Computed values

Crystal, Symmetry, Functional, Formation energy from the elements [eV per atom]
Rh2IrVY2, #12, GGA-PBEsol, -0.73